The (110) surface of Zr3Se (I-4) (7.8 Å film) was studied in HSE06 hybrid DFT, where its N(E) within ~0.2 eV of EF equals 0.696 states/eV per atom.
Within rev-vdW-DF2, the (100) surface of SrPtGa3 (Cmcm) (9.4 Å film) (remark: doubtful) is found to have a N(E) within ~0.2 eV of EF of 0.390 states/eV per atom.